DFT results

At the DFT-PBEsol level, rhombohedral Ga3Al2N2As3 (#160) (using the Ga3Al2N2P3 cell parameters) (remark: without LO-TO splitting) shows a highest zone-center phonon frequency of 721 cm-1.

At the PET-MAD-S 1.6 (machine-learned potential) level, orthorhombic Al6P5As (#21) (uniaxial [010] strain of +1.6%) shows a mean lattice thermal conductivity at 300 K of 50.30 W/(m K) and a mean lattice thermal conductivity at 300 K with a single isotope of each element of 50.30 W/(m K).